Compound & Case & Method & Remark & ΔE$_{ads}$ relative to the clean surface (positive = weaker adsorption) [eV] \\
\hline
CH3CH(CH3)OH adsorbed on Mo(110) precovered with 1.1 PhMe per nm² & lateral cell area: 1.75 nm² & rev-vdW-DF2 & this method missed its lab check on clean surfaces; the clean surface's cell may differ in width & 0.12 \\